Simulation summary

Formula; Space group; System; Functional; Result
HfSTe; P-3m1, #164; Bi_{Te}, sublattice concentration 1/8; HSE06+D3(BJ); electronic density of states near the Fermi level (within about 0.4 eV) 0.242 states/eV per atom
Sr2ScIr4Ge3; P-4m2, #115; neutral Ir_{i}, supercell of 30 atoms; HSE06; electronic density of states near the Fermi level (within about 0.4 eV) 0.316 states/eV per atom
ScZrPd4Ga2; P-6m2; neutral Zr vacancy, 32-atom cell; PBEsol; electronic density of states near the Fermi level (within about 0.4 eV) 0.565 states/eV per atom
Ag5Sn; R32, #155; Pb_{Ag} (next to 10 Ag and 2 Sn), sublattice concentration 1/20; N12; electronic density of states near the Fermi level (within about 0.4 eV) 0.281 states/eV per atom
Li3Ca2Sc3; Amm2, #38; -; HSE12s; "electronic density of states near the Fermi level (within about 0.4 eV) 1.052 states/eV per atom; highest zone-center phonon frequency of the computed cell 321.1 cm-1"
Si5C7; Pmm2, #25; neutral V_{Si} (site 2 of 5), supercell of 48 atoms; r²SCAN-L; electronic density of states near the Fermi level (within about 0.4 eV) 0.014 states/eV per atom
Ti2Ru3IrAl2; P4/mmm, #123; Co_{Ru} (next to 4 Al and 4 Ti), sublattice concentration 1/12; LDA; electronic density of states near the Fermi level (within about 0.4 eV) 0.318 states/eV per atom
MoPt2Ag; P4/mmm; -; HSE06; electronic density of states near the Fermi level (within about 0.4 eV) 0.445 states/eV per atom
Ag2F5; P-1, #2; Hg_{Ag} (site 3 of 4), sublattice concentration 1/8; PBEsol; electronic density of states near the Fermi level (within about 0.4 eV) 0.258 states/eV per atom
β-diniobium carbide; P-31m, #162; Pb_{Nb}, sublattice concentration 1/18; v2-sregTM; electronic density of states near the Fermi level (within about 0.4 eV) 0.475 states/eV per atom
Mg2Rh5B4; Fmmm, #69; -; AM05; electronic density of states near the Fermi level (within about 0.4 eV) 0.314 states/eV per atom
CaAg2AlS4; I-42m, #121; -; r²SCAN; electronic density of states near the Fermi level (within about 0.4 eV) 0.254 states/eV per atom